BiCrF<sub>6</sub> in R-3, no. 148 by r2SCAN+U => volume 15 Å³ per atom
KDyP<sub>4</sub>O<sub>12</sub> in C2/c, no. 15 by r²SCAN => hole mass (at 3° from c) 3.3 m_e, hole mass (at 3° from the normal to the bc plane) 31 m_e
Ba<sub>5</sub>Bi<sub>2</sub>O<sub>2</sub> in C2/m, no. 12 by r2SCAN+rVV10 => electrons per atom (filled shells, O 2p) 5.3, band centre from the valence band top (filled shells, O 2p) -2.75 eV
La<sub>5</sub>As<sub>4</sub>Se in C2/m, no. 12 by r2SCAN+rVV10 => colour CIELAB (L*) 63, colour CIELAB (a*) 2, colour CIELAB (b*) 2, colour CIELAB (C*) 2
CaZnGa<sub>2</sub> in Cmcm, no. 63 by r²SCAN => elastic constant (C44) 11.9 GPa, elastic constant (C55) 54.9 GPa, elastic constant (C66) 31.7 GPa
Ba<sub>2</sub>Ir<sub>3</sub>Al<sub>9</sub> in Cmcm, no. 63 by r²SCAN => absorption of a small sphere in water (400 to 700 nm) 11 μm²/μm³, absorption of a small sphere in water (700 to 1350 nm) 5.5 μm²/μm³
Ni<sub>2</sub>RhSe<sub>6</sub> in C2/m, no. 12 by r2SCAN+rVV10 => nearest neighbours (Ni–Se) 2.37 Å, nearest neighbours (Rh–Se) 2.46 Å
Zr6Rh5Cu in Immm by r²SCAN => states at the Fermi level per eV per atom of its element (Zr 4d) 1.07, states at the Fermi level per eV per atom of its element (Rh 4d) 0.77, states at the Fermi level per eV per atom of its element (Cu 3d) 0.16
CaLa<sub>3</sub>Mn<sub>4</sub>O<sub>12</sub> in Pm, no. 6 by r2SCAN+U => states at the Fermi level per eV per atom of its element (Ca 3d) 0.004, states at the Fermi level per eV per atom of its element (La 5d) 0.006, states at the Fermi level per eV per atom of its element (La 4f) 0.003, states at the Fermi level per eV per atom of its element (Mn 3d) 0.23, states at the Fermi level per eV per atom of its element (O 2p) 0.059
NaPtTeO₆ in P-31c by r²SCAN => resistivity times mean free path along worst axis 120 ×10⁻¹⁶ Ω m², spin polarisation of current -100 %
ZnGeO<sub>3</sub> in Amm2, no. 38 by HSE06 => calculated band gap 3.4 eV
RhIrB in P2<sub>1</sub>/m, no. 11 by r²SCAN => reflectance (450 nm) 52 %, reflectance (550 nm) 61 %, reflectance (633 nm) 63 %, reflectance (650 nm) 64 %
YAu<sub>5</sub>Al<sub>2</sub> in Immm, no. 71 by r²SCAN => electrons per atom (filled shells, Y 4d) 2.0, band centre from the Fermi level (filled shells, Y 4d) -2.73 eV, electrons per atom (filled shells, Au 5d) 9.7, band centre from the Fermi level (filled shells, Au 5d) -5.03 eV, electrons per atom (filled shells, Al 3p) 2.5, band centre from the Fermi level (filled shells, Al 3p) -3.82 eV
Zr<sub>2</sub>Ti<sub>3</sub>Ru in R-3m, no. 166 by r²SCAN => shear modulus 48.9 GPa, Young's modulus 131 GPa, Poisson ratio 0.34, density 6.49 g/cm³, hydrostatic bulk modulus 134 GPa, universal anisotropy index 0.28
CsNdP<sub>4</sub>O<sub>12</sub> in P2<sub>1</sub>, no. 4 by r²SCAN => energy of formation -2.7 eV per atom
PdVSe<sub>5</sub> in Cmcm, no. 63 by r2SCAN+rVV10 => net moment 0.0 μB per atom